Crystal, Space group, System, Method, Remark, Result
aqueous [PtI(H2O)3]⁺, -, "square planar, singlet", ωB97M-V/SMD//B3LYP-D4 with 12 explicit outer waters, -, total outer-water charge (IAO) 0.50 e
amorphous oxide with a metal composition of In:Ga:Zn = 3:1:2, -, nearest metal to an H on metal at an O vacancy holding one H (charge -1; with two electrons trapped on metals), LAK ΔSCF on r2SCAN geometries, not checked against measurements; a learned potential made the glass; most sites may ionize in a larger cell; some sites aren't minima in HSE06; some sites include a lasting rearrangement of the glass; most sites are probably less stable than at charge +1, 1-sigma scatter of the In 3d core-electron binding energy shift (ΔCEBE) across 7 sites where the atom concerned is indium 0.15 eV
Hf(CH3O)(MeCp)2(CH3) adsorbed on Si-terminated HfSi(210) (axes b < c < a), -, -, r2SCAN+rVV10//rev-vdW-DF2, the same calculation in rev-vdW-DF2 missed its lab check on binding energies, harmonic Gibbs free energy of adsorption at 10 Pa and 200 °C -0.33 eV; harmonic Gibbs free energy of adsorption at 10 Pa and 300 °C 0.02 eV; harmonic Gibbs free energy of adsorption at 10 Pa and 400 °C 0.37 eV
gas-phase dissociative ionization e⁻ + P(SiMe3)Cl2 → PCl2 + SiMe3⁺ + 2 e⁻, -, -, PBE0-D3(BJ)//ωB97X-D3(BJ), not checked against measurements, thermodynamic energy threshold E_thr at 0 K 9.04 eV
Al(N(CH3)2)2Cp adsorbed on Al/Ru-terminated RuAl(110), -, -, rev-vdW-DF2, "this method missed its lab check; an adsorbate's ring lies on the surface, and has nearly left its metal", "energy of formation from gaseous Al(N(CH3)2)2Cp -4.14 eV; E_f (vs. Al(s), CH4(g), NH3(g), H2(g)) 5.09 eV"
amorphous InGaZnO4 of low density (5.53 g/cm³), -, "O atom (neighbours Ga at 1.79 Å (which has 4 O), Zn at 2.02 Å (4 O), In at 2.10 Å (6 O)), defect-free, quenched sample 8, 1 eV broadening, energy scale calibrated to ZnO's measured peak", r2SCAN with half a core hole, such values missed their lab check; a learned potential made the glass, "O K-edge absorption onset at a cross section of 0.25 Mb 532.28 eV; center of mass of the O K-edge XAS spectrum between 528 and 548 eV 538.86 eV; E_peak (O K-edge XAS, peak 1 of 3) 534.4 eV; absorption peak position E_peak at the O K edge (peak 2 of 3) 538.9 eV; O K-edge absorption peak energy (3rd of 3 peaks) 545.3 eV"
one palladium atom adsorbed on a 1T-phase SnS2 monolayer, -, -, transition-state theory on rev-vdW-DF2 with r2SCAN+rVV10's prefactor, the same calculation in r2SCAN+rVV10 missed its lab check on barriers, jump rate per path along the easiest diffusion direction at 25 °C 0.0035 s⁻¹; jump rate per path along the easiest diffusion direction at 100 °C 4.3 s⁻¹; jump rate per path along the easiest diffusion direction at 250 °C 14000 s⁻¹; jump rate per path along the easiest diffusion direction at 400 °C 1.3e+06 s⁻¹
dinickel silicide (Ni2Si), "Pnma, orthorhombic", "interstitial Ta diffusion, lattice parameters b < a < c", r2SCAN, "not checked against measurements; the whole cell distorts, so it may depend on the cell's size", "Em along [010] 1.85 eV; migration barrier in all three dimensions 2.46 eV; transition-state solution energy of Ta, highest saddle, vs. elemental bulk Ta 5.65 eV"
transition state of the gas-phase ligand metathesis of WH2Cl4 with SiH4 yielding WH3Cl3 and SiH3Cl, -, on the singlet potential energy surface, ωB97X-D3(BJ), -, magnitude of ν_imag 45 cm⁻¹; r_W–Si (extra reactant–reactant bond) 2.97 angstrom; Mayer bond order of the extra tungsten–silicon bond connecting the two reactant fragments 0.25; r_Cl–Si (extra reactant–reactant bond) 2.75 angstrom; Mayer bond order of the extra chlorine–silicon bond connecting the two reactant fragments 0.23; net charge of the first reactant fragment from Hirshfeld population analysis -0.06 e
Ru(CH3NC(CH3)NCH2)(Me-amd)(CO)2 adsorbed on Ru(0001) precovered with 12.6 Si per nm², -, "1.59 nm² cell, Me-amd: N,N'-dimethylacetamidinate", optB88-vdW//rev-vdW-DF2, "the same calculation in rev-vdW-DF2 missed its lab check on clean surfaces; the surface itself rearranges; the layer rearranges into a higher form than its reference, and a lower one may exist; an adsorbed state may be short-lived; the layer has a lower arrangement that the search missed; the search may have missed a lower arrangement of the layer; the clean surface was searched harder than the layer; it binds differently on the clean surface", change in adsorption energy relative to the clean surface (positive = weaker binding) 1.76 eV
elemental rhodium (Rh), "Fm-3m, cubic", "Mn-O pair (Mn on Rh's site and interstitial O), cell with 108 lattice sites, defect–defect distance 4.19 Å, 1 bridging host atom, O 4-fold coordinated to Rh", r2SCAN, -, nearest O–Rh separation 1.91 angstrom
aluminum(III) oxide (Al2O3), "R-3c, rhombohedral", "cleavage on the (10-14) plane, corundum-type structure, a cut that shares one atomic plane's atoms between the two sides, with O outermost on both sides", r2SCAN, "this cut was chosen for its relaxed work, and a flat one may break fewer bonds; on a k-mesh that may miss the band edges", calculated band gap at a rigid opening of 1.05 Å 3.37 eV; calculated band gap at a rigid opening of 1.4 Å 2.18 eV; calculated band gap at a rigid opening of 1.9 Å 1.03 eV; calculated band gap at a rigid opening of 2.6 Å 0.28 eV; calculated band gap at a rigid opening of 3.6 Å 0.10 eV
free-standing (011) slab of polar orthorhombic (Pca21) ZrO2 with 8 cation layers, -, "c as the polar axis, uptake of 1 HF per surface in a 38 Å² cell", LDA on r2SCAN+rVV10 geometries, not checked against measurements; includes the effect of the field from its faces' net charge; the bare film is only metastable; it may have no barrier to the lower form; only metastable, E_ads per HF on the clean slab (negative if exothermic) -2.591 eV
"the aqueous conversion of [ZnBr2(H2O)2] (tetrahedral, singlet) to [ZnBr2(H2O)4] (octahedral, singlet)", -, balanced by liquid water, r2SCAN-D4/SMD//B3LYP-D4 with no outer waters, not checked against measurements, standard Gibbs energy change at 25 °C 25.8 kJ mol⁻¹
"4H-SiC (11-20), clean", -, "intact adsorbed SiMe3(NMe2), θ = 0.93 nm⁻²", r2SCAN on r2SCAN+rVV10 geometries, "at best metastable, as a reacted form is lower", ΔE_vac (adsorbate-covered minus adsorbate-free surface) -1.48 eV
GaSb (F-43m) with S on 3.12% of the Sb sites (5.5×10²⁰ cm⁻³), -, "periodic array of neutral dopants, at the undoped r2SCAN+rVV10 lattice, no spin-orbit coupling", r2SCAN, the same calculation in HSE06 missed its lab check, calculated doping-induced band gap change between the host-like band edges -0.088 eV
amorphous oxide with a metal composition of In:Ga:Zn = 1:3:6, -, "Zn atom (bonded to 4 O; 3.95 Å from the defect) at interstitial H (charge -1; as a hydroxyl; nearest metals Zn at 2.6 Å, Zn at 2.6 Å, Zn at 2.6 Å, Ga at 2.6 Å and Zn at 2.8 Å)", r2SCAN, "not checked against measurements; a learned potential made the glass; it may ionize in a larger cell; metals trap two of the electrons, and in HSE06 such forms are almost never as stable as charge +1; includes a lasting rearrangement of the glass; without the cell's charged background, about 0.2 eV higher per unit of positive charge; with the core hole its sign may differ", "Zn 1s binding energy shift without final-state effects, relative to the Zn average in the defect-free film 0.09 eV; initial-state ΔBE(Zn 1s) vs. the same atom without the defect -0.14 eV"
amorphous phase of Hf2Si2O5N2, -, "reaction Si-O + H2 → Si-H + H-O of one molecule with one Si-O bond, one bond picked for low ETS, r = 1.64 Å, attacked Si coordination: 3 O + 1 N, leaving O coordination: 1 Si + 2 Hf at 90°/138° to the bond", r2SCAN on r2SCAN+rVV10 geometries, the same calculation in r2SCAN+rVV10 missed its lab check on reaction energies; a learned potential made the glass; other bonds change too; the search is unsure in glasses with a metal; the attacked bond doesn't fully break, reaction energy relative to the gas-phase molecule and the pristine glass (negative = exothermic) 1.11 eV
molybdenum hemicarbide (Mo2C), "Pbcn, orthorhombic", "Ti diffusion via vacancies, on the Mo site, paired with a V_Mo, axes a < c < b", PBEsol on r2SCAN geometries, the same calculation in r2SCAN missed its lab check, Ea for diffusion at constant cv 2.78 eV
substitutional W on the Ni site at the Σ3 (112)[1-10] symmetric tilt grain boundary of CsCl-type NiAl, -, A = 0.80 nm² per solute, r2SCAN, not checked against measurements, "FS segregation energy of the solute from a substitutional site in bulk NiAl, minimum-energy site on either fracture surface (negative = bound) -0.38 eV"
a-SiO2 surface with an areal OH density of 4.1 × 10¹⁴ cm⁻², -, "reaction (O)2Sn(NMe2)2* + H2O → (O)2Sn(NMe2)(OH)* + HNMe2 (co-reactant's ligand exchange; following O-H* + Sn(NMe2)4 → O-Sn(NMe2)3* + HNMe2 and then O-H* + O-Sn(NMe2)3* → (O)2Sn(NMe2)2* + HNMe2; the grafted Sn is bonded to two O of the surface), A_cell = 1.45 nm²", transition-state theory on HSE06-D3(BJ)//r2SCAN+rVV10 with a CCSD(T) cluster correction, r2SCAN+rVV10 missed its lab check on barriers; one patch of a glass that a learned potential made; the products lie above the transition state, "base-10 log of the elementary-step rate constant, in s⁻¹, from the adsorbed initial state at 300 °C 8.1; base-10 log of the elementary-step rate constant, in s⁻¹, from the adsorbed initial state at 400 °C 8.8"
layered hexagonal (held flat) AlN with Mg on 8.33% of the cation sites and Hf on 8.33% of the cation sites, -, "clamped to the wurtzite phase's (0001) plane at 0% biaxial strain, one quasi-random Al40Mg4Hf4N48 cell", HSE06 on r2SCAN+rVV10 geometries, not checked against measurements, "highest occupied eigenvalue with the wurtzite film's set to zero (anion alignment) 1.18 eV; ΔEc (conduction-band edge minus that of the wurtzite film, anion-referenced) 0.30 eV"
wolfram (W), "Im-3m, cubic", substitutional Sb, PBEsol on r2SCAN geometries, not checked against measurements, E_sol(Sb) vs. bulk Sb 1.90 eV
a-In-Zn-O (cation ratio In:Zn = 1:5), -, "Zn atom (with a share of the trapped electrons; neighbours O at 1.93, 2.05 and 2.25 Å; nearest metal Zn at 2.44 Å; 1.53 Å from the defect) at an O vacancy (charge 0; the missing O was bonded to 1 In and 3 Zn; nearest metals Zn at 1.5 Å, Zn at 2.0 Å, Zn at 2.4 Å, In at 2.5 Å and Zn at 3.1 Å)", LAK ΔSCF on r2SCAN geometries, not checked against measurements; a learned potential made the glass, "Zn 2p chemical shift in binding energy, referenced to the average of all Zn sites in the defect-free film -0.07 eV"
hexagonal gallium mononitride, -, "F dopant on a N site adjacent to a Be dopant on a Ga site, charge -1, C1 but nearly Cs symmetry, local vibrational mode: the 3rd highest of 4, in a phonon gap", r2SCAN, "its lab check passed, but had no case like this", ω_harm 467 cm⁻¹; harmonic wavenumber after ¹⁴N → ¹⁵N isotope substitution at an N site 1.83 Å from the defect Be atom 463 cm⁻¹
beta-trisilicon tetranitride, -, "Ag dopant on a Si site, charge -2, spin 1/2, about Cs symmetry, nucleus: Si with 4 N at 1.65 to 1.76 Å, 3.14 Å from the atom with the most spin, mean of 2 alike", r2SCAN on HSE06 geometries, -, integrated spin magnetization in the atom's Voronoi volume 0.005 electrons
clean (111) surface of iridium, -, "intact adsorbed CH2, θ = 0.98 nm⁻²", r2SCAN on r2SCAN+rVV10 geometries, "at best metastable, as a reacted form is lower", adsorbate-modified work function 5.35 eV
single Fe atom adsorbed at a close-packed step of Ta(110), -, -, transition-state theory on PBEsol, "the same calculation in r2SCAN+rVV10 missed its lab check on barriers; the prefactor is assumed, and may be tenfold off", "interlayer mass-transport rate per path, exchange mechanism, downward, at 25 °C 11000 s⁻¹; interlayer mass-transport rate per path, exchange mechanism, downward, at 100 °C 530000 s⁻¹; interlayer mass-transport rate per path, exchange mechanism, downward, at 250 °C 4.4e+07 s⁻¹; interlayer mass-transport rate per path, exchange mechanism, downward, at 400 °C 5.1e+08 s⁻¹"
dissociation of acac* to CH3C(O)CHC(CH2)O* + H* on the Ni2Al3(10-11) surface with Al termination, -, acac: acetylacetonate, harmonic transition-state theory on rev-vdW-DF2, this method missed its lab check on barriers, "log₁₀ of the forward rate constant kf (s⁻¹) at 200 °C 5.5; log₁₀ of the forward rate constant kf (s⁻¹) at 300 °C 6.7; log₁₀ of the forward rate constant kf (s⁻¹) at 400 °C 7.6; log10 of the reverse rate constant in s⁻¹ at 300 °C, per site at unit coverages 0.3"
columbium (Nb), "Im-3m, cubic", interstitial Cl diffusion, r2SCAN + harmonic transition-state theory, not checked against measurements, log10 of the diffusion coefficient in m²/s at 100 °C -21.0; log10 of the diffusion coefficient in m²/s at 400 °C -14.7; log10 of the diffusion coefficient in m²/s at 800 °C -11.7; activation energy for diffusion from the Arrhenius slope at 400 °C 1.05 eV; common logarithm of the diffusion frequency factor D₀ in m²/s at 400 °C -6.8
gaseous SnH3(hmds)⁻, -, "doublet, anion of: (bis(trimethylsilyl)amido)trihydridotin", ωB97X-D3(BJ), -, Hirshfeld charge of the tin atom 0.12 e; minimum q_Hirshfeld among terminal H ligands of the central Sn atom -0.19 e; highest Hirshfeld (stockholder) charge on a single-atom hydrogen ligand of the tin center -0.13 e; summed Hirshfeld atomic charges of the bis(trimethylsilyl)amido ligand -0.66 e; Hirshfeld spin density on Sn 0.55; minimum spin population (Hirshfeld) of a terminal hydrogen atom bound to the central tin 0.01
hafnium(IV) silicate (HfSiO4), "I4_1/amd, tetragonal", "Si-on-Hf antisite adjacent to a La dopant on a Hf site, in the q = -1 charge state", r2SCAN, -, Bader charge of one O atom 3.1 Å from the defect center -1.50 e; Bader charge of one O atom 3.2 Å from the defect center -1.57 e; Bader charge of one O atom 3.4 Å from the defect center -1.58 e; Bader charge of one O atom 3.5 Å from the defect center -1.50 e; Bader charge of one O atom 3.6 Å from the defect center -1.49 e; mean Bader charge per atom for 2 O atoms lying 3.7 Å from the defect center -1.48 e